| crystal | symmetry | functional | result |
|---|---|---|---|
| ZnCoF₆ | R3̄ | r²SCAN+U | avg. Bader charge (Zn) 1.60 e; avg. Bader charge (Co) 2.02 e; avg. Bader charge (F) -0.60 e |
| Nb3SI3Br3Cl | P3m1 | r²SCAN+rVV10 shifted to the HSE06 gap | ordinary index no at 589 nm (E ⊥ c) 2.64; nc(589 nm) 3.05 |
| CrV5(PO4)6 | P1 | r²SCAN+U | mean atomic volume 11.8 Å³ per atom |
| La₂Au₃Al₄Sn | P4̄m2 | r2SCAN meta-GGA | interband ε2 at 3 eV 14; interband ε2 at 5 eV 8.2 |
| In₄Sn | C2/m | r2SCAN meta-GGA | plasma frequency 9.10 eV; Fermi-surface rms average of vF 13.9 ×10⁵ m/s; interconnect figure of merit ρλ 8.60 ×10⁻¹⁶ Ω m²; ħω_p,min 8.61 eV; largest intraband plasma frequency 9.47 eV; ρλ product along the best axis 7.84 ×10⁻¹⁶ Ω m² |
| MgAg₂Zn₂ | P4/mbm | r2SCAN meta-GGA | Vzz(Zn) -2.82 ×10²¹ V/m²; asymmetry parameter of the electric field gradient at Zn 0.39; Zn NQCC (absolute value) 8.33 MHz; highest zero-field quadrupole resonance frequency of the Zn nuclei 2.43 MHz |
| Sr₆S₅ | C2/m | r²SCAN+rVV10 | formation energy relative to the convex hull 41 meV atom⁻¹; atomization energy per atom 4.68 eV/atom; ρ_calc 3.49 g/cm3 |
| erbium arsenide (ErAs) | Fm3̄m | r2SCAN meta-GGA | plasma frequency 2.03 eV; Fermi-surface rms average of vF 6.80 ×10⁵ m/s; interconnect figure of merit ρλ 82.6 ×10⁻¹⁶ Ω m² |